First-principles data

LiYbSb (F4̄3m, cubic) | r²SCAN | V/N 23.9 Å3/atom
KNaS (P4/nmm) | r²SCAN | ρ_calc 2.02 g/cc | energy above the convex hull of competing phases 6 meV/atom | cohesive energy (E_coh) 2.92 eV per atom
Tl6VI8 (Fm-3m) | r2SCAN+U+rVV10 | V/N 43.4 Å3/atom
NaRuTeO₆ (P2/c, monoclinic) | r2SCAN+rVV10 | maximum local moment m_max 1.51 μB | saturation magnetization 0.30 T
LiAgSe (P4/nmm, tetragonal) | HSE | calculated band gap Eg 1.60 eV
wurtzite LiBr | HSE | calculated band gap Eg 6.16 eV [experimental value: LiBr (rock salt, Fm-3m): band gap 7.6 eV (mostly low-temperature values)]
Cs2NaFeAs2 (Ibam) | r²SCAN | net magnetic moment μ 0.00 Bohr magnetons per atom
Li₇Sm₂Os (P4/mmm, tetragonal) | r²SCAN | ρ_calc 3.92 g/cc | energy above the convex hull of competing phases 18 meV/atom | density of states at the Fermi level 0.48 per eV per atom
LiV₃S₆ (P1̄, triclinic) | r²SCAN | formation energy -1.16 eV per atom
GeSi₂O₆ (C2, monoclinic) | r²SCAN | formation energy -2.60 eV per atom
K₂NaSc₃Zr₂O₁₀ (Cm, monoclinic) | r2SCAN+rVV10 | V/N 14.9 Å3/atom
RbTiCl₄ (Cmcm, orthorhombic) | GGA-PBEsol | bandwidth W of the frontier d manifold 1.15 eV | dominant hopping parameter t for the frontier d bands 0.147 eV | frontier d-level spread 0.08 eV
Ti₂PBr₂ (R3̄m, rhombohedral) | r2SCAN+D3 | V/N 20.5 Å3/atom
ScBeSi (I41md) | r²SCAN | V/N 15.1 Å3/atom
Li4Ta2S7 (C2/m) | r²SCAN | formation energy -1.24 eV per atom
wurtsalt ZnZrN₂ | r²SCAN | formation energy -1.12 eV per atom
Li₄BiSe₂Br₃ (R3̄m, rhombohedral) | r2SCAN+D4 | V/N 22.1 Å3/atom
CuIrO₂ (R3̄m, rhombohedral) | r²SCAN | V/N 12.2 Å3/atom
RbPbSb (Imm2) | HSEsol | net magnetic moment μ 0.00 Bohr magnetons per atom
La₂AsH₃ (P3̄m1, trigonal) | r²SCAN | V/N 16.9 Å3/atom
LaCu₂O₄ (I4₁/a, tetragonal) | GGA-PBEsol | formation energy -1.68 eV per atom
C14 WBe₂ | r²SCAN | ρ_calc 10.75 g/cc | cohesive energy (E_coh) 5.51 eV per atom | density of states at the Fermi level 0.31 per eV per atom [experimental value: density 10.744 g/cm³ (X-ray density)]
clinopyroxene CaMnGe₂O₆ | r2SCAN+U | net magnetic moment μ 0.00 Bohr magnetons per atom
HgSb₂Se₄ (C2/m, monoclinic) | r2SCAN+rVV10 | ρ_calc 6.47 g/cc | energy above the convex hull of competing phases 1 meV/atom | cohesive energy (E_coh) 2.73 eV per atom